Simulation summary

## the aqueous cleavage of the Si-H bond of SiH2(SiH3)-H (a cluster model of silicon) by F⁻ with NH4⁺, 3 further explicit waters, etchant at 1 mol/L, its parts already together, associative path
ωB97M-V/C-PCM//B3LYP-D4 results
remark: this method missed its lab check; the change with temperature is unreliable
log10 of the Eyring rate constant per bond (s⁻¹) at 80 °C and 1 M preassociated etchant: -1.7

## Ti-O bond breaking by HF(aq) plus H₃O⁺(aq) in TiO₂ modeled as a Ti(OH)₂F-OTi(OH)₃ cluster, 3 further explicit waters, etchant at 1 mol/L, its parts already together, a path on which the metal first binds the new group
ωB97M-V/C-PCM//B3LYP-D4 results
remark: this method missed its lab check; the metal has fewer neighbors than in many solids, so may react far more easily than its film; the metal may hold too few waters; ωB97M-V's barriers on metals are below measured ones; forms with a further bridge, which can be much lower, were left out
log10 of the Eyring rate constant per bond (s⁻¹) at 25 °C and 1 M preassociated etchant: -0.3

## aqueous SiF₃-OSiH₃ + OH⁻ reaction (Si–O cleavage, SiO₂ cluster model), 4 further explicit waters, etchant at 1 mol/L, associative path
PBE0-D3(BJ)/SMD//B3LYP-D4 results
remark: this method missed its lab check; the change with temperature is unreliable
log10(k_Eyring/s⁻¹) per bond at 80 °C with 1 mol/L etchant: 3.1

## oxidation of the Si–H bond in the silicon cluster model Si(SiH₃)₃–H by HO₂⁻ in aqueous solution, 2 further explicit waters, etchant at 1 mol/L, multistep oxidation
ωB97M-V/C-PCM//B3LYP-D4 results
remark: this method missed its lab check; the change with temperature is unreliable; probably too high, as this functional overestimates saddles with a long O-O bond
log10(k_Eyring/s⁻¹) per bond at 80 °C with 1 mol/L etchant: -1.7

## hydrolytic cleavage of the silicon–nitrogen bond of the SiCN model compound SiF₃-N(CH₃)₂ by H2O in an aqueous medium, 3 further explicit waters, in pure water, associative path
PBE0-D3(BJ)/SMD//B3LYP-D4 results
remark: this method missed its lab check; the change with temperature is unreliable; ωB97M-V's Si-N barriers are far below those from measured etch rates
log10 of the per-bond transition state theory rate in s⁻¹ at 80 °C in pure H2O: 4.9
log10 of the per-bond transition state theory rate in s⁻¹ at 160 °C in pure H2O: 5.0

## oxidation of the Si-Si bond in the silicon cluster model Si(SiH₃)₂F-SiH₃ by aqueous H₂O₂/HCl, 3 further explicit waters, etchant at 1 mol/L, its parts already together, one-step oxidation
ωB97M-V/C-PCM//B3LYP-D4 results
remark: this method missed its lab check; the change with temperature is unreliable
log10 of the Eyring rate constant per bond (s⁻¹) at 80 °C and 1 M preassociated etchant: -5.7

## the aqueous cleavage of the Si-N bond of Si(NH2)2(OH)-NHSiH3 (a cluster model of silicon nitride) by water (helped by HF), 3 further explicit waters, etchant at 1 mol/L, associative path
r²SCAN-D4/SMD//B3LYP-D4 results
remark: this method missed its lab check; the change with temperature is unreliable; probably overstates the barrier, as another protonated group would leave first; ωB97M-V's Si-N barriers are far below those from measured etch rates
log10(k_Eyring/s⁻¹) per bond at 80 °C with 1 mol/L etchant: 3.4

## aqueous cleavage of the Si-O bond of Si-OH at a bridgehead of the cage Si(OSiH2O)3SiH (a cluster model of SiO2) by water (helped by H3PO4), 3 further explicit waters, etchant at 1 mol/L, associative path
PBE0-D3(BJ)/SMD//B3LYP-D4 results
remark: this method missed its lab check; the change with temperature is unreliable
log10(k_Eyring/s⁻¹) per bond at 80 °C with 1 mol/L etchant: 0.2
log10(k_Eyring/s⁻¹) per bond at 160 °C with 1 mol/L etchant: 0.3